Calculated properties

With r2SCAN ΔSCF on r2SCAN+rVV10 geometries, we obtain for a Fe atom (in CHFeO2; bonded to 2 O, and to 2 O of the surface) of the adsorbed product of the step O-Fe(C5H5)* + HCOOH → O-Fe(O2CH)* + CpH (earlier: FeCp2 binds at O-H and loses Cp as CpH) on (101) face of alpha-cristobalite SiO₂ carrying 4.9 hydroxyls per square nanometre as single silanols (surface coverage 0.61 nm⁻²) (remark: not checked against measurements; the product may have lower forms; less sure, as electrons probably drifted into a level that the hole pulls down; about the mean of a spin-split line; functionals disagree widely; less sure for a transition metal in a compound) a core-level Fe 2p3/2 binding-energy shift (relative to Fe bonded to 10 C in gaseous FeCp2) of 2.60 eV and a final-state (screening) part of the Fe 2p3/2 shift (relative to Fe bonded to 10 C in gaseous FeCp2) of 1.11 eV.